Simulation summary

According to HSE06+D3(BJ), Nb₂MoWSe₈ (space group #6) (remark: doubtful: it includes the strain energy of another functional's geometry) has a mixing energy relative to NbMoSe₄ and NbWSe₄ in the R3m structure of -1.418 meV atom⁻¹.